First-principles data

r²SCAN predicts that a-Si0.39La0.3Ta0.22Ti0.09O1.96 (remark: a learned potential made the glass) has a form. energy of -3.201 eV/atom. r²SCAN+rVV10 predicts that amorphous Si50Ca27B14Y9 oxynitride with 39% N (remark: a learned potential made the glass) has a specific heat capacity in the harmonic approximation at 100 K of 0.248 kJ/(kg K), a specific heat capacity in the harmonic approximation at 150 K of 0.390 kJ/(kg K), a specific heat capacity in the harmonic approximation at 200 K of 0.505 kJ/(kg K), a specific heat capacity in the harmonic approximation at 250 K of 0.600 kJ/(kg K), a specific heat capacity in the harmonic approximation at room temperature of 0.677 kJ/(kg K) and a specific heat capacity in the harmonic approximation at 400 K of 0.790 kJ/(kg K).